DFT results

[PBEsol] scandium indium aluminum arsenide ScInAlAs3 (#156), neutral arsenic self-interstitial, 24 atoms per supercell: D(E) averaged from about 0.4 eV below to about 0.4 eV above EF = 0.249 states/eV per atom
[PBEsol+U] Ba2ZnTeO6 (#225): longitudinal wave velocity of the polycrystalline aggregate = 5.423 km/s, transverse acoustic velocity vT in polycrystalline form = 2.870 km/s, Debye temperature (elastic) = 404.4 K
[LDA] intermetallic MgW (#65): D(E) averaged from about 0.2 eV below to about 0.2 eV above EF = 0.592 states/eV per atom
[MACE-MPA-0 (machine-learned potential)] BaSrHfTiO6 (#25): B0 = 137 GPa